formula & space group & system & theory & remark & result \\
\hline
As$_{3}$Bi$_{4}$S & Pm & (100) facet, 2 Bi termination above 2 As & r²SCAN+rVV10 & - & work function 3.79 eV \\
potassium cyanide & Pmmn & (010) facet, KCN termination above KCN, from the bulk band edges & r2SCAN & - & electron affinity 0.86 eV \\
wurtzite beryllium oxide & P6$_{3}$mc & F–Li defect pair (F$_\text{O}$–Li$_\text{Be}$) & r2SCAN & - & relative energy of the most stable configuration found at 2.72 Å separation (q = 0, closest pair set to zero) 0.52 eV; relative energy of the most stable configuration found at 3.15 Å separation (q = 0, closest pair set to zero) 0.62 eV; relative energy of the most stable configuration found at 3.16 Å separation (q = 0, closest pair set to zero) 0.63 eV; relative energy of the most stable configuration found at 3.83 Å separation (q = 0, closest pair set to zero) 0.66 eV \\
hexagonal Ga2S3 & P61 & S vacancy, site 6a at 0.0 0.35 0.87 & r²SCAN with HSE06 band edges & further charges may be stable & trap level E$_{t}$ − E$_{v}$ (0/+2) 0.92 eV; trap depth E$_{c}$ − E$_{t}$ (0/+2) 2.00 eV \\
Rh$_{3}$Ti & Pm$\bar{3}$m & neutral Rh monovacancy (V$_\text{Rh}$), Rh-rich growth conditions & r2SCAN & - & defect formation enthalpy ΔH$_{f}$ 2.62 eV \\
Cs2Cu3ZrF12 & R-3m & (0001) surface, ending in Cs over 3 F, from the bulk band edges & r2SCAN & - & IP 6.07 eV \\
Ag$_{2}$O$_{9}$Ti$_{4}$ & C2/m & - & r2SCAN & - & ΔE$_{f}$ -2.67 eV atom⁻¹ \\
AgCdCuS$_{4}$Si & I$\bar{4}$ & In dopant on a Cd site (In$_\text{Cd}$) & r²SCAN with HSE06 band edges & - & unpaired electron number in the q = +1 state 0.00; unpaired electron number in the q = 0 state 1; unpaired electron number in the q = -1 state 0.00 \\
zinc oxide & - & Na–Si defect pair (Na$_\text{Zn}$–Si$_\text{Zn}$) & HSE06 & a level of Na_Zn may be missing & E$_{bind}$ (energy released on pairing) for (Na$_\text{Zn}$-Si$_\text{Zn}$)$^{+1}$ from Na$_\text{Zn}^{-1}$ + Si$_\text{Zn}^{+2}$ 1.14 eV \\
Eu(NO3)(OH)2 & P21 & - & r²SCAN+rVV10 & - & monolayer electron affinity 7.55 eV; single-layer thickness (outermost atoms, center to center) 8.90 angstrom; bulk layer spacing d 7.56 angstrom; shortest distance between atoms in adjacent layers 1.84 angstrom \\
indium phosphide & - & S–Si defect pair (S$_\text{P}$–Si$_\text{In}$) & r2SCAN & - & E$_{bind}$ (energy released on pairing) for (S$_\text{P}$-Si$_\text{In}$)$^{+2}$ from S$_\text{P}^{+1}$ + Si$_\text{In}^{+1}$ -0.62 eV \\
CdS$_{4}$Zn$_{3}$ & P$\bar{4}$3m & (110) facet, S termination above 2 Zn, from the bulk band edges & HSE06 & - & electron affinity 3.86 eV \\
GeS$_{4}$Si & I$\bar{4}$ & S antisite on the Si site (S$_\text{Si}$), under the most favorable growth conditions for the defect & r²SCAN with HSE06 band edges & - & ΔE$_{f}$(q = +2) with the Fermi energy at the VBM 0.58 eV; ΔE$_{f}$(q = +1) with the Fermi energy at the VBM 1.24 eV; ΔE$_{f}$(q = 0) with the Fermi energy at the VBM 2.48 eV; ΔE$_{f}$(q = -1) with the Fermi energy at the VBM 4.91 eV; ΔE$_{f}$(q = -2) with the Fermi energy at the VBM 7.38 eV \\
B$_{6}$O$_{18}$Sr$_{7}$Zr & R$\bar{3}$ & Li dopant on a Sr site (Li$_\text{Sr}$), crystallographic site 18f, atomic coordinates (0.04, 0.46, 0.32) & r²SCAN with HSE06 band edges & further charges may be stable & FWHM at room temperature of the luminescence from electron capture by a centre of charge 0 0.83 eV \\
BaMg2FeH8 & P-3m1 & (10-11) surface, ending in half a plane of Ba over 2 H & r2SCAN & - & specific surface energy 0.77 J m-2 \\
AgAlSe$_{4}$Zn$_{2}$ & I$\bar{4}$2m & Si dopant on an Al site (Si$_\text{Al}$), under the most favorable growth conditions for the defect & r²SCAN with HSE06 band edges & further charges may be stable & formation energy with the Fermi level at midgap 0.38 eV \\
CuPt-ordered Ga2AsP & R3m & As vacancy & DD-RSH-CAM & further charges may be stable & trap level E$_{t}$ − E$_{v}$ (-3/-2) 1.77 eV; trap depth E$_{c}$ − E$_{t}$ (-3/-2) 0.15 eV \\
Ca0.2Sr0.8Ni4O8 & R-3m & random alloy & r²SCAN+U & - & average calcium–oxygen nearest-neighbour (NN) separation 2.42 angstrom; average strontium–oxygen nearest-neighbour (NN) separation 2.50 angstrom \\
germanium & - & Al–Bi defect pair (Al$_\text{Ge}$–Bi$_\text{Ge}$) & HSE06 & shallow levels aren't counted & charge state with the lowest formation energy at every E$_{F}$ in the gap 0 e \\
Ag2CdSiO4 & I-4 & (110) surface, ending in half a plane of AgCd over O, from the bulk band edges & HSE06 & - & IP 5.48 eV \\
C$_{2}$F$_{3}$LiN$_{4}$Pr$_{2}$ & C2/c & neutral Pr monovacancy (V$_\text{Pr}$), Pr-rich growth conditions & r2SCAN & - & defect formation energy without geometry optimisation 14.43 eV; change in total magnetization ΔM (4f moments not counted) 1 Bohr magnetons \\
CuMnFeS4 & P4122 & (110) surface, ending in Cu over Mn2Fe2S8 & r2SCAN & - & work function 5.74 eV \\
In$_{2}$IrO$_{6}$ & P4$_{2}$/mnm & (101) facet, InO termination above O & r2SCAN & - & In surface-atom displacement along the outward normal, referenced to the slab center -0.33 angstrom; O surface-atom displacement along the outward normal, referenced to the slab center -0.02 angstrom \\
AgIn$_{3}$P$_{2}$Se$_{2}$ & P$\bar{4}$m2 & Sr dopant on an Ag site (Sr$_\text{Ag}$), under the most favorable growth conditions for the defect & r²SCAN+rVV10 with HSE06 band edges & - & ΔE$_{f}$(q = +1) with the Fermi energy at the VBM 0.59 eV; ΔE$_{f}$(q = 0) with the Fermi energy at the VBM 1.52 eV \\